Calculated properties

compound, space group, case, method, remark, result
the gas-phase dissociative ionization e⁻ + NEtMe → CH3CH2NCH2⁺ + H + 2 e⁻, -, parent molecule: ethylmethylaminyl radical, ωB97M-V//ωB97X-D3(BJ), not checked against measurements, thermochemical threshold at 0 K 10.31 eV
amorphous HfO₂ with an OH coverage of 6.7 nm⁻², -, "etch step HCl(g) → Cl (on 1 Hf) + H (on 1 O) (HCl splitting its H-Cl bond, starting over Hf and O), 1.19 nm² supercell", r²SCAN+rVV10, one patch of a glass that a learned potential made, "zero-point correction to the adsorption energy before reaction 0.04 eV; reaction ZPE change, ΔZPE_rxn (product minus separated reactants) 0.12 eV"
gas-phase dissociative electron attachment e⁻ + BMe(OMe)2 → BMe(OMe)⁻ + OCH3, -, -, ωB97M-V//ωB97X-D3(BJ), not checked against measurements, thermochemical threshold at 0 K 5.55 eV
rutile GeO₂, -, "In dopant on a Ge site, q = -1, without phonon-carrier scattering, orientational average", HSE06 (partly with r²SCAN force constants) + T-matrix and Boltzmann transport, the same calculation in r2SCAN missed its lab check on dopants that give free carriers; the defect's scattering is probably a little low, critical defect density n_c for a 10% loss of lattice thermal conductivity (LTC) at 300 K 3.5e+19 per cm³; critical defect density n_c for a 50% loss of lattice thermal conductivity (LTC) at 300 K 6.5e+20 per cm³
amorphous SiO₂ with 4.1 OH/nm², -, "reaction O-[C6H15Si]* + HfCp(NMe2)3 → O-Hf(C5H5)(NMe2)2* + [C6H15Si]NMe2 (HfCp(NMe2)3 = (cyclopentadienyl)tris(dimethylamido)hafnium) at a full inhibitor layer of butyl(dimethylamino)dimethylsilane (bound by SiMe2(nBu)(NMe2) + H* → SiC6H15* + C2H7N; 2.1 per nm²), surface cell area 1.45 nm²", ωB97M-V//r²SCAN+rVV10, not checked against measurements; a spectator ligand has slipped on or left its metal; one patch of a glass that a learned potential made; the slab has a lower form, ΔE_rxn (separated reactants → adsorbed products) 1.30 eV
vapor-phase conversion of MoF₆ and BH₃ into MoHF₅ and BH₂F by exchange of ligands, -, -, transition-state theory with Eckart tunneling on ωB97M-V//ωB97X-D3(BJ), not checked against measurements, log10(k_∞/cm³ molecule⁻¹ s⁻¹) at 100 °C -16.0; log10(k_∞/cm³ molecule⁻¹ s⁻¹) at 200 °C -15.2; log10(k_∞/cm³ molecule⁻¹ s⁻¹) at 300 °C -14.7; log10(k_∞/cm³ molecule⁻¹ s⁻¹) at 400 °C -14.3
amorphous 1:3:2 indium-gallium-zinc oxide, -, "O atom (bonded to 3 In and 1 Zn; 3.98 Å from the defect) at an O vacancy holding two H (charge 0; as two H on metals; the missing O was bonded to 1 In, 1 Ga and 2 Zn; nearest metals Zn at 1.7 Å, Ga at 1.9 Å, Zn at 2.3 Å, In at 2.4 Å and Zn at 3.5 Å)", r2SCAN meta-GGA, such values missed their lab check; a learned potential made the glass, ¹⁷O quadrupolar coupling constant C_Q 1.72 MHz; asymmetry η_Q of the quadrupole coupling tensor 0.53
activated complex in the gas-phase addition reaction between MoO₂Br₂ and H₂O that gives MoO(OH)₂Br₂, -, singlet PES, ωB97X-D3(BJ), -, length of the breaking H–O bond 1.26 Å; Mayer bond index of the breaking H···O bond 0.39; forming Mo–O bond length 2.10 Å; Mayer bond order between the bond-forming Mo and O atoms 0.67; forming H–O bond length 1.18 Å; Mayer bond order between the bond-forming H and O atoms 0.51
gas-phase reaction SiH3F → SiHF + H2, -, -, r²SCAN+rVV10//PBE0-D3(BJ), not checked against measurements, molar reaction enthalpy at 298 K 218.4 kJ/mol
"aqueous Si-H at a corner of a ten-atom cage cut from silicon and capped with H, as on a (111) face", -, "reactant, before attack at the bond written as a dash", ωB97M-V/SMD//B3LYP-D4, -, Wiberg bond order (WBO) of the silicon–hydrogen bond to the leaving group 0.96; q_IAO(central Si) 0.03 e; leaving-hydrogen IAO charge -0.08 e; E_HOMO -9.508 eV; energy of the lowest unoccupied molecular orbital (which may be diffuse) 0.382 eV
Bi2Ta3S6, P63/mcm, r2SCAN structure, r²SCAN + spin-orbit coupling, -, ρ₀λ product along a (constant mean free path approximation) 35.0 ×10⁻¹⁶ Ω m²; ρ₀λ product along c (constant mean free path approximation) 69.6 ×10⁻¹⁶ Ω m²; resistivity-mean free path product ρλ in the constant-λ approximation (from the orientationally averaged conductivity) 42.0 ×10⁻¹⁶ Ω m²
amorphous In-Ga-O with In:Ga = 1:2, -, "O atom (bonded to 2 In and 1 Ga; 2.57 Å from the defect) at an O vacancy holding one H (charge +1; as H on metal; the missing O was bonded to 4 In; nearest metals In at 2.1 Å, In at 2.2 Å, In at 2.3 Å, Ga at 3.3 Å and In at 3.6 Å)", r2SCAN meta-GGA, "not checked against measurements; a learned potential made the glass; without the cell's charged background, about 0.2 eV higher per unit of positive charge; with the core hole its sign may differ", "O 1s binding energy shift without final-state effects, relative to the O average in the defect-free film -0.03 eV; change in the atom's initial-state O 1s binding energy on introducing the defect -0.11 eV"
clean Ir(111), -, "surface Ir atom (bonded to 9 Ir, and to Cl of the adsorbate; level with the adsorbate-free surface's top heavy atom; one of 6 alike) beside the adsorbed product of the step SiH2Cl* → SiH2* + Cl* (earlier: SiH2Cl2 dissociates at its bond to Cl), surface coverage 0.98 nm⁻²", r²SCAN ΔSCF on r²SCAN+rVV10 geometries, "its lab check passed, but had no case like this; one H had left the Si atom beforehand, which the equation doesn't show; the product may have lower forms", "binding energy of the Ir 4f7/2 photoemission line (zero at the Fermi level, calibrated using one measured line) 60.44 eV; iridium 4f7/2 core-electron binding energy shift (ΔCEBE) from the same level in the substrate -0.37 eV; initial-state Ir 4f7/2 chemical shift referenced to the substrate signal -0.35 eV; final-state term of ΔE_B(Ir 4f7/2) relative to the substrate peak -0.02 eV"
aqueous cleavage of the Si-O bond of Si(CH3)3-OSi(OH)3 (a cluster model of a silylated oxide or low-k film) by water (helped by H2PO4⁻), -, "explicit solvation by 3 extra waters, 1 molar etchant, direct channel, not via an adduct", ωB97M-V/SMD//B3LYP-D4, this method missed its lab check, "electronic energy of the reactant complex relative to the isolated reactants -61.7 kJ/mol; electronic energy of the transition state relative to the separated reactants (Si-O forms, Si-O breaks and 4 H transfers) 45.9 kJ/mol; ΔE_el(separated reactants → product complex) -45.3 kJ/mol"
amorphous 2:1:3 indium-gallium-zinc oxide, -, "Zn atom (bonded to 4 O; 3.89 Å from the defect) at interstitial H (charge +1; as a hydroxyl; nearest metals In at 2.3 Å, Zn at 2.5 Å, In at 2.6 Å, Zn at 3.0 Å and In at 3.1 Å)", HSE06 on r²SCAN geometries, such values missed their lab check; a learned potential made the glass, ⁶⁷Zn quadrupole coupling C_Q (eQV_zz/h) -25.2 MHz
reaction of adsorbed MoNF₃ with adsorbed H to produce adsorbed MoNF₂ and HF on the Mo/N-terminated (001) surface of β-Mo₂N, -, -, harmonic transition-state theory on RPBE//rev-vdW-DF2, -, "200 °C forward rate constant per site at unit coverages, log10(k/s⁻¹) -8.6; 300 °C forward rate constant per site at unit coverages, log10(k/s⁻¹) -4.7; 400 °C forward rate constant per site at unit coverages, log10(k/s⁻¹) -1.9; log10 k_b (s⁻¹ per site, unit coverages) at 300 °C 10.1"
SiO₂ glass with six Si atoms per OH group (represented by Si₃₆O₇₅H₆), -, "reaction Si-OH + H2O → Si-OH + H2O of one molecule with one Si-OH bond, for cleavage of one typical Si–O bond of length 1.6 Å, Si center bound to 4 O, departing O bound to 1 H and 1 Si, Si–O–H angle 126°", r²SCAN on r²SCAN+rVV10 geometries, "barely checked against measurements; the glass is a bond-switching model; other bonds change too; probably about 0.2 eV too low, to judge by coupled cluster on molecules; includes the molecule's move from another atom, where it may react more easily", activation energy E_a from the lowest-energy pre-reaction state at the bond 0.83 eV
silylation channel of the gas-phase TiF₄ + Si₂H₆ reaction leading to Ti(SiH₃)F₃ + SiH₃F, -, -, ωB97X-D3(BJ), -, r(Ti–Si) for the bond formed in the first product 2.54 Å; BO_Mayer(Ti–Si) of the new bond in product 1 0.96; net atomic charge of Ti in the first product by Hirshfeld partitioning 0.65 e; r(Si–F) for the bond formed in the second product 1.61 Å; Mayer bond order of the new Si-F bond in the second product 1.06; Hirshfeld charge at the Si center of the second product 0.43 e
LaF3(0001), -, "ligand transfer F* + SiHCl(CH3)2 → Cl* + SiHF(CH3)2, which hands Cl to a top La atom (originally bonded to 9 F), 1.33 nm² cell", HSE06-D3(BJ)//r²SCAN+rVV10, not checked against measurements; includes a rearrangement after desorption, energy change on desorption of the gaseous product -0.16 eV
the gas-phase reaction WO2Br2 + H2 → WO2HBr + HBr, -, -, transition-state theory on CCSD(T)//PBE0-D3(BJ), not checked against measurements, log10 of the pseudo-first-order rate coefficient (s⁻¹) at 200 °C under 100 Pa of the co-reactant -12.5; log10 of the pseudo-first-order rate coefficient (s⁻¹) at 300 °C under 100 Pa of the co-reactant -9.6; log10 of the pseudo-first-order rate coefficient (s⁻¹) at 400 °C under 100 Pa of the co-reactant -7.5
amorphous In-Zn-O with In:Zn = 1:1, -, "In atom (neighbours O at 2.14, 2.22, 2.23, 2.24, 2.26 and 2.29 Å; nearest metal Zn at 2.91 Å; 4.82 Å from the defect) at an O vacancy (charge +1; the missing O was bonded to 1 In and 2 Zn; nearest metals Zn at 1.7 Å, Zn at 1.9 Å, In at 2.4 Å, In at 3.4 Å and Zn at 3.6 Å)", LAK on r²SCAN geometries, a learned potential made the glass; it may ionize in a larger cell; this form is never the stable one in HSE06, local s spin magnetization inside the PAW sphere 0.003 electrons; p-electron spin moment of the atom within its PAW sphere 0.000 electrons; d-projected spin population within the atomic PAW sphere 0.000 electrons
amorphous In-Ga-Zn oxide (In:Ga:Zn = 2:1:1), -, "O atom (bonded to 3 In and 1 Zn; to 2 In and 1 Zn without the defect; 2.76 Å from the defect) at an O vacancy (charge 0; the missing O was bonded to 2 In and 2 Zn; nearest metals In at 1.3 Å, In at 1.8 Å, Zn at 2.3 Å, Zn at 2.7 Å and Ga at 3.5 Å)", r2SCAN meta-GGA, such values missed their lab check; a learned potential made the glass; includes a lasting rearrangement of the glass, ¹⁷O quadrupolar coupling constant C_Q -1.58 MHz; asymmetry η_Q of the quadrupole coupling tensor 0.80
amorphous Al2O3 on amorphous InGa3Zn2O8, -, Ga atom (bonded to 4 O at 1.86 to 1.93 Å; 2.0 Å from the defect's centre; 0.9 Å into the amorphous Al2O3 from the interface) at an O vacancy with added 2 H (charge +2; 0.9 Å into the amorphous InGa3Zn2O8 from the interface) in a stack, PBEsol ΔSCF on HSE06 geometries, atoms' shifts narrowly missed their lab check; one small model of the interface; includes a wider rearrangement of the stack, "ΔBE (Ga 2p, same atom, with defect minus without) 0.27 eV; Ga 2p core-level shift in the initial-state approximation, with respect to the same atom in the absence of the defect 0.33 eV; core-hole screening contribution to the Ga 2p shift with respect to the same atom in the absence of the defect -0.06 eV"
Ru₂NbAl intermetallic, "Fm-3m, #225", -, DFT (PBEsol), "not checked against measurements; it has a gap in HSE06, so may be no metal", spin-summed Fermi surface area 3.52 Å⁻²; average Fermi velocity 4.30 ×10⁵ m/s; Fermi-level DOS per atom 0.0744 states/(eV atom)